- m-HfO2 (110) twin boundary: DFT (r2SCAN) (remark: a lower structure may exist) r_min(Hf–Hf) 3.28 Å, shortest Hf-O distance 2.00 Å, r_min(O–O) 2.49 Å
- amorphous In-Zn oxide (In:Zn = 1:1), O atom (neighbours Zn at 1.93 Å (which has 4 O), In at 2.19 Å (4 O), In at 2.31 Å (6 O), In at 2.36 Å (7 O); 3.24 Å from the defect) at interstitial H (charge -1; as H on metal; nearest metals In at 1.8 Å, Zn at 2.3 Å, Zn at 2.7 Å, Zn at 2.9 Å and Zn at 3.0 Å): r²SCAN ΔSCF (remark: not checked against measurements; a learned potential made the glass; usually not the lowest form at this charge; includes a lasting rearrangement of the glass; without the cell's charged background, about 0.2 eV higher per unit of positive charge) EB(O 1s) − ⟨EB(O 1s, defect-free film)⟩ -0.52 eV
- low-density amorphous structure of InGaZnO4 at 5.24 grams per cubic centimetre, 24 In atoms, defect-free, melt-quenched sample 5: DFT (r2SCAN) (remark: such values missed their lab check, which had only other elements; a learned potential made the glass) avg. ¹¹⁵In QCC magnitude (C_Q, all sites) 218 MHz, average absolute ¹¹⁵In NQCC (C_Q) across the 17 sites bonded to 5 O atoms 208 MHz, average absolute ¹¹⁵In NQCC (C_Q) across the 6 sites bonded to 6 O atoms 232 MHz
- near-interfacial V_O in model 2 of an amorphous SiO2/InGaZnO4 bilayer, both layers amorphous, site in the amorphous SiO2 film, 3.0 Å off interface 2, CN = 2 (Si): DFT (r2SCAN) (remark: one site in one model; one charge is only metastable; a nearby site is lower; a lower state of another sort isn't counted; the same calculation in HSE06 missed its lab check) ε(+2/0) − E_VBM, a-InGaZnO4 1.92 eV
- antiparallel bilayer of boron phosphide on MoS2 sliding from AbA Ba to AbA Cb stacking, stacking notation starts at the bottom, capitals mark anions, common in-plane lattice imposed on the layers: optB86b-vdW (remark: not checked against measurements) lattice constant a 3.187 Å, change in the potential step ΔV = V(vacuum above) − V(vacuum below) 135.2 mV, switchable vertical polarization in 2D (half the absolute difference in areal dipole density between the two states) 0.599 pC/m
- corundum (Al2O3), Mg atom occupying an Al lattice site complexed with a H interstitial, charge +2, spin 1, about C1 symmetry, nucleus: Al with 6 O at 1.83 to 2.00 Å, 3.26 Å from the atom with the most spin: DD-PBE0 on HSE06 geometries (remark: the isotropic part lacks core polarization) a_iso(²⁷Al) -13.1 MHz, ²⁷Al anisotropic hyperfine constant b (A∥ = a + 2b) 0.64 MHz
- amorphous multicomponent oxide with In, Ga and Zn cations in a mole ratio of 3:2:1, O atom (of a hydroxyl; neighbours In at 2.04 Å (which has 5 O), In at 2.16 Å (6 O); H at 0.984 Å; 0.98 Å from the defect) at interstitial H (charge -1; as a hydroxyl; nearest metals In at 2.6 Å, In at 2.7 Å, In at 2.9 Å, In at 2.9 Å and Ga at 3.2 Å): DFT (r2SCAN) (remark: such values missed their lab check; a learned potential made the glass; it may ionize in a larger cell; metals trap two of the electrons, and in HSE06 such forms are almost never as stable as charge +1; the sign means little, as η is near 1) C_Q(¹⁷O) 5.99 MHz, quadrupole asymmetry parameter η 0.81
- gas-phase reaction Fe(dmap)2 → Fe(dmap) + dmap, dmap: 1-dimethylamino-2-propoxo: PBE0-D3(BJ) (remark: a ground state's spin is unsure) Fe-L bond length in the reactant (L = leaving ligand, bound through O) 1.872 Å, Fe-L bond length in the reactant (L = leaving ligand, bound through N) 2.219 Å, total Mayer-Wiberg bond order to the leaving ligand 0.68, Q_Bader(L), L = leaving ligand, reactant geometry -0.66 e, electronic bond dissociation energy without fragment relaxation 480 kJ mol⁻¹
- the product complex of the gas-phase silylation Al(N(CH3)2)3 + SiH4 → Al(N(CH3)2)2(SiH3) + HN(CH3)2, singlet: ωB97X-D3(BJ) entropy relative to the separated reactants at 298 K and 1 bar -122.6 J/(mol K), Σq_Hirshfeld (atoms of reactant 1) 0.08 e
- gas-phase formation of the bare Ru⁺ ion via e⁻ + Ru(C2H4) → Ru⁺ + C2H4 + 2e⁻: r²SCAN-D4//ωB97X-D3(BJ) (remark: not checked against measurements; an atom's spin-orbit lowering may be too small) reaction threshold energy from thermochemistry at 0 K 9.23 eV
- wurtzite-type ZnO with sodium substituted on 4.17% and indium on 4.17% of the cation sites, σ = 0, single SQS configuration, Zn44Na2In2O48: r²SCAN+rVV10 average Born dynamical charge of Zn transverse to the c axis 2.09 e, Z*33(Zn), mean, with axis 3 along c 2.13 e, average Born dynamical charge of Na transverse to the c axis 1.01 e, Z*33(Na), mean, with axis 3 along c 1.05 e, average Born dynamical charge of In transverse to the c axis 2.90 e, Z*33(In), mean, with axis 3 along c 3.01 e
- 3-atom Sb cluster on H-passivated Si(111) with one H per surface Si atom, without surface reaction: r²SCAN+rVV10 (remark: this method missed its lab check; rests on an intact structure that is metastable against reacting with the surface) energy of the heaped or upright form less the flat-lying form 0.04 eV
- amorphous SiOCN with 11% H (modelled as Si40O40N18C10H14), one N2 molecule, at one cell's lowest site, centred 2.78 Å from the nearest atom of the undisturbed glass, closest contact N to H 2.70 Å, at rest: r²SCAN+rVV10 (remark: the glass is a bond-switching model; for the intact gas, which may also react with the glass) total Bader charge of the molecule -0.01 e, intramolecular bond distance 1.113 Å, largest shift in position of a host atom 0.04 Å, ΔE_strain of the amorphous host 0.00 eV
- CH2 adsorbed at the bare (110) facet of RuAl, molecular adsorption, coverage 1.00 nm⁻²: vdW-DF2 (remark: the same calculation in r2SCAN+rVV10 missed its lab check) electronic adsorption energy ΔE_ads, exothermic negative -3.75 eV
- Br adsorbed on clean Cu(100), coverage 15.8 nm⁻², surface unit cell of 1.01 nm²: r²SCAN+rVV10 (remark: a rebuilt layer, which a real surface needn't reach) mean net atomic charge (Bader) before modification, surface Cu that gains 2 added Br neighbours -0.02 e, post-modification mean Bader charge of surface Cu bound to 2 added Br 0.27 e, initial mean bond distance to back-bonded Cu neighbours, intact bonds, for surface Cu that takes up 2 added Br 2.493 Å, mean Cu–Cu back-bond length after modification, intact back bonds of surface Cu bonded to 2 added Br 2.540 Å
- NiSi2 (nickel silicide) in Fm-3m, no. 225, freestanding 1.79 nm (100) film, 13 atomic layers, Si-terminated on both sides, T = 300 K, transport along [001]: RPBE on rescaled r²SCAN geometries (remark: not checked against measurements) width-normalized ballistic conductance at ΔEF = -0.2 eV 15.2 G₀/nm, width-normalized ballistic conductance at ΔEF = -0.1 eV 15.6 G₀/nm, width-normalized ballistic conductance at ΔEF = +0.1 eV 15.7 G₀/nm, width-normalized ballistic conductance at ΔEF = +0.2 eV 15.1 G₀/nm